Calculated properties

crystal, functional, "H–Si bond length (reacting bond, second reactant) [Å]", MBO(H–Si) for the reacting bond in the second reactant
the gas-phase silylation RuCl4 + SiHCl3 → Ru(SiCl3)Cl3 + HCl, ωB97X-D3(BJ), 1.47, 0.94